Computed values

1. InGaZnO4 with an amorphous structure, Ga atom (bonded to 5 O at 1.84 to 2.16 Å), melt-quench model no. 6, without defects: r²SCAN with semicore states (remark: such values missed their lab check; a learned potential made the glass) C_Q(⁷¹Ga) -25.3 MHz